DFT results

Calculations on a Zn atom (neighbours O at 1.93, 1.97, 2.02 and 2.31 Å; nearest metal Ga at 2.87 Å; 1.96 Å from the defect) at an O vacancy (charge +1; the missing O was bonded to 2 Ga and 1 Zn; nearest metals Ga at 1.7 Å, Ga at 1.8 Å, Zn at 2.0 Å, Ga at 2.7 Å and Zn at 3.4 Å) in amorphous In-Ga-Zn oxide (In:Ga:Zn = 1:3:2) with DFT (r2SCAN) (remark: a learned potential made the glass; this form is never the stable one in HSE06) yield a net s spin on the atom (in its PAW sphere) of 0.009 electrons, a net p spin on the atom (in its PAW sphere) of 0.029 electrons and a net d spin on the atom (in its PAW sphere) of 0.019 electrons.
Calculations on gaseous Se(OH)(OEt) (name: ethoxo(hydroxo)selenium) with ωB97M-V//ωB97X-D3(BJ) (remark: not checked against measurements; spin-contaminated) yield an anion vertical detachment energy of 2.76 eV.
With r²SCAN+rVV10, we obtain for polar orthorhombic (Pca2_1) ZrO2, Al on 6.25% of cation sites, Ge on 3.12% of cation sites, compensating O vacancies on 1.56% of O sites (0 GPa, Zr29Al2GeO63 quasirandom supercell, single configuration) (remark: not checked against measurements; the polar phase is strongly distorted) a calculated band gap (counting any defect levels) of 4.08 eV.
Calculations on Zr-doped Pca21 HfO2, 50% of cation sites, with (100)-layered dopants occupying adjacent cation planes in sequence (Hf16Zr16O64 cell, zero applied stress, homogeneous P reversal with polar → spacer and spacer → polar layer transformation) with r²SCAN+rVV10 yield a mean travel of the anions relative to the cations of 0.575 Å and an effective charge of an anion over its travel of -1.96 e.